Calculated properties

Compound & Symmetry & Case & Theory & Remark & Surface energy [J/m2] \\
\hline
(001)-oriented Zn₃GaN₃ surface & P2/m & - & r2SCAN & - & 0.53 \\
(221)-oriented Rb₃AgO surface & Pm3̄m & - & r2SCAN & may be polar & 0.19 \\
(023)-oriented Pd₁₃S₂ surface & P1̄ & - & r2SCAN & - & 1.15 \\
(101)-oriented NiPt surface & Pmma & - & r2SCAN & - & 1.99 \\
(0001)-oriented NiIr surface & R3̄m & - & r2SCAN & - & 2.24 \\
(110)-oriented NbMoMn₄AlSn surface & P4/mmm & - & r2SCAN+rVV10 & - & 1.99 \\
(111)-oriented Ta₃Ru₄Ge surface & Im3̄m & - & PBEsol & - & 2.10 \\
(0001)-oriented ScNi₅ surface & P6/mmm & - & r2SCAN & - & 2.23 \\
VPd6Ga & P4/mmm & (001) surface & r2SCAN & - & 1.46 \\
(101̄0)-oriented Al₂(CN₂)₃ surface & R3̄c & - & r2SCAN & - & 0.66 \\
ThVO3N & C2/m & (010) surface & r2SCAN & - & 0.72 \\
(310)-oriented MgIn surface & I4₁/a & - & r2SCAN & - & 0.55 \\
(010)-oriented Cs₂SrCdI₆ surface & P2₁/c & alternative termination & r2SCAN+rVV10 & - & 0.30 \\
BiAl3Te3 & C2221 & (110) surface & r2SCAN+rVV10 & - & 0.41 \\
Ca5P3 & C2/m & (110) surface & r2SCAN+rVV10 & - & 0.95 \\
ZrTiVMn3 & R3m & (10-14) surface & r2SCAN & - & 2.14 \\
(100)-oriented V₆Fe₁₂Ga₅Ge surface & Cmmm & - & r2SCAN & - & 2.22 \\
(011̄2)-oriented Fr₄MnCl₆ surface & R3̄c & spin-unpolarized & r2SCAN+U+rVV10 & - & 0.29 \\
(101̄3)-oriented Ca₂LuS₃ surface & P3̄m1 & - & r2SCAN & - & 0.74 \\
(110)-oriented CuMg₂AlTe₄ surface & I4̄2m & - & r2SCAN+rVV10 & - & 0.48 \\
(100)-oriented SrNi₅ surface & Cmcm & - & r2SCAN & - & 1.46 \\
(010)-oriented CsNdHgTe₃ surface & Cmcm & - & r2SCAN+rVV10 & - & 0.27 \\
BaSrAlTaO6 & F-43m & (211) surface & r2SCAN & - & 1.49 \\
(112̄0)-oriented CrTa₁₁N₁₂ surface & P6̄2m & - & r2SCAN & - & 2.68 \\